Simulation summary

## Al(CH3)3(ads) on CH3-precovered Rh(211) with a CH3 areal density of 7.5 × 10^14 cm⁻², surface cell area 1.07 nm²
rev-vdW-DF2 results
remark: a rough estimate, and no saddle
energy cost of forcing the molecule through the layer, with respect to the gas: 0.51 eV

## ligand-exchange pathway from IrH2F4 + BH3 to IrH3F3 + BH2F in the gas phase
ωB97X-D3(BJ) results
remark: a species has a lower, rearranged form; a species is a high-lying quartet, not what would really form
S(products) − S(reactants) at 298 K and 1 bar: 22.9 J/(mol K)
ΣZPE(products) − ΣZPE(reactants): 4.2 kJ mol⁻¹